## AsBaN in C2/m, No. 12
r2SCAN+rVV10 results
smallest nitrogen–nitrogen separation d_min: 1.16 Å
smallest arsenic–arsenic separation d_min: 2.58 Å
NN Ba–N separation: 2.82 Å

## F8GaHg2Rb in P-1, No. 2
r2SCAN results
NN Ga–F separation: 1.87 Å
NN Hg–F separation: 2.09 Å
NN Rb–F separation: 2.82 Å

## BaGe2MnS6 in C2/c, No. 15
r2SCAN results
NN Ge–S separation: 2.18 Å
NN Mn–S separation: 2.55 Å
NN Ba–S separation: 3.16 Å

## AlInMgO4 in P4_122, No. 91
r2SCAN results
NN Al–O separation: 1.80 Å
NN Mg–O separation: 2.06 Å
NN In–O separation: 2.13 Å

## AgCl6PuRb in P-31c, No. 163
r2SCAN+rVV10 results
NN Pu–Cl separation: 2.61 Å
NN Ag–Cl separation: 2.73 Å
NN Rb–Cl separation: 3.23 Å

## C30H28N6NiO4S2 in P-1, No. 2
r2SCAN+rVV10 results
NN H–O separation: 0.97 Å
NN N–H separation: 1.01 Å
NN H–C separation: 1.08 Å
NN N–C separation: 1.30 Å
NN C–O separation: 1.36 Å
smallest carbon–carbon separation d_min: 1.38 Å

## Li2AuSn2 in I41/amd
r2SCAN results
NN Li–Au separation: 2.72 Å
NN Au–Sn separation: 2.75 Å

## Rb2Mg3I8 in C2/m
r2SCAN+rVV10 results
NN Mg–I separation: 2.88 Å
NN Rb–I separation: 3.57 Å

## Cs2Cu4La4S9 in C2/m, No. 12
r2SCAN+rVV10 results
NN Cu–S separation: 2.28 Å
NN La–S separation: 2.83 Å
NN Cs–S separation: 3.40 Å

## Al2CrZn in P4/mmm, No. 123
r2SCAN results
NN Cr–Al separation: 2.72 Å
NN Zn–Al separation: 2.72 Å

## C2H7CoO8P in P2_1/c, No. 14
r2SCAN+U+rVV10 results
NN H–O separation: 0.98 Å
NN H–C separation: 1.09 Å
NN C–O separation: 1.25 Å
NN P–O separation: 1.50 Å
NN Co–O separation: 2.02 Å

## platinum diphosphide in Pnnm, No. 58
r2SCAN results
smallest phosphorus–phosphorus separation d_min: 2.19 Å
NN Pt–P separation: 2.38 Å

## N2TeZr2 in P-3m1, No. 164
r2SCAN results
NN Zr–N separation: 2.16 Å
NN Zr–Te separation: 3.11 Å

## Sc3C2Br in P63/mmc
r2SCAN results
NN Sc–C separation: 2.22 Å
NN Sc–Br separation: 2.95 Å

## Ba2Cu3In in Fmmm, No. 69
r2SCAN results
smallest copper–copper separation d_min: 2.47 Å
NN Cu–In separation: 2.68 Å
NN Ba–Cu separation: 3.37 Å
NN Ba–In separation: 3.55 Å

## Ge6Hf5Sc5 in Amm2, No. 38
r2SCAN results
NN Hf–Ge separation: 2.70 Å
NN Sc–Ge separation: 2.70 Å
smallest scandium–scandium separation d_min: 2.81 Å

## Ge3MgPd4Sr2 in P-4m2, No. 115
r2SCAN results
NN Pd–Ge separation: 2.53 Å
NN Mg–Pd separation: 2.62 Å
NN Sr–Pd separation: 3.33 Å

## tripod kagome Gd3Mg2O14Sb3
r2SCAN results
NN Sb–O separation: 1.94 Å
NN Mg–O separation: 2.00 Å
NN Gd–O separation: 2.30 Å

## EuRh6Si4 in P-6m2, No. 187
r2SCAN results
NN Rh–Si separation: 2.42 Å
NN Eu–Rh separation: 3.08 Å

## IrNV2 in R3m, No. 160
r2SCAN results
NN V–N separation: 1.97 Å
NN V–Ir separation: 2.66 Å

## BaCs2Cu3F12 in C2/m, No. 12
r2SCAN results
NN Cu–F separation: 1.86 Å
NN Ba–F separation: 2.63 Å
NN Cs–F separation: 2.92 Å

## F7K3Th in Cm, No. 8
r2SCAN results
NN Th–F separation: 2.28 Å
NN K–F separation: 2.61 Å

## Cu3Pt2Sc4 in P-3m1, No. 164
r2SCAN results
smallest copper–copper separation d_min: 2.57 Å
NN Sc–Pt separation: 2.67 Å
NN Sc–Cu separation: 2.76 Å

## MnRb2Se6U2 in C2/m, No. 12
r2SCAN+rVV10 results
NN Mn–Se separation: 2.77 Å
NN U–Se separation: 2.83 Å
NN Rb–Se separation: 3.42 Å

## Ni6Sn6Sr in Immm, No. 71
r2SCAN results
NN Ni–Sn separation: 2.64 Å
smallest tin–tin separation d_min: 2.80 Å
NN Sr–Sn separation: 2.94 Å

## F6NaRb2Yb in R-3, No. 148
r2SCAN results
NN Yb–F separation: 2.13 Å
NN Na–F separation: 2.26 Å
NN Rb–F separation: 2.98 Å

## Bi2SbY4 in I-42d, No. 122
r2SCAN+rVV10 results
NN Y–Sb separation: 3.09 Å
NN Y–Bi separation: 3.13 Å

## AgIn3Pt12 in P4/mmm, No. 123
r2SCAN results
NN Pt–Ag separation: 2.81 Å
smallest platinum–platinum separation d_min: 2.81 Å
NN Pt–In separation: 2.82 Å

## LaNa3Np2Te6 in C2/m, No. 12
r2SCAN+rVV10 results
NN Np–Te separation: 3.17 Å
NN Na–Te separation: 3.21 Å
NN La–Te separation: 3.22 Å

## TlCdCrF6 in Imma
r2SCAN+U results
NN Cr–F separation: 1.90 Å
NN Cd–F separation: 2.15 Å
NN Tl–F separation: 2.93 Å

## NiRu3As8 in P2/m
r2SCAN results
NN Ni–As separation: 2.39 Å
NN Ru–As separation: 2.44 Å

## C15H10Cl3HgN3O in P-1
r2SCAN+rVV10 results
NN Hg–Cl separation: 2.33 Å